Sc3In2GaN6 in C2 by PBE -> energy of mixing from ScInN2 and ScGaN2 in the C2 structure 11.11 meV/atom